Crystal & Symmetry & Case & Theory & Remark & Result \\
\hline
intermetallic Ba$_{3}$In & Pnma, no. 62 & (100) slab & r2SCAN & perhaps lowered by a distortion & surface energy 0.36 J/m2 \\
PbTi$_{3}$O$_{7}$ (lead titanium oxide) & P2$_{1}$/m, no. 11 & - & r2SCANh & - & electronic permittivity 5.56; lowest optical vibration at Γ 53 cm⁻¹; highest vibration at Γ, with the longitudinal shift 928 cm⁻¹ \\